- cubic Zr-Cu-Ag compound ZrCu4Ag(100) in F-43m, cubic: PBEsol work function 4.59 eV
- monoclinic ordered Rb1.5K0.5O in C2/m, monoclinic, vacant oxygen site (Va_O): r2SCAN, against HSE06's band edges oxygen vacancy donor level below the conduction band minimum 0.60 eV, deepest defect transition level, from the nearer of the VBM and CBM 0.60 eV
- rhombohedral calcium nickel platinum fluoride Ca8NiPt7F48 in R-3, rhombohedral: r2SCAN bulk modulus B0 20 GPa
- cubic lutetium magnesium selenide Lu2MgSe4(100) in Fd-3m, cubic: r2SCAN surface formation energy 0.57 J m⁻²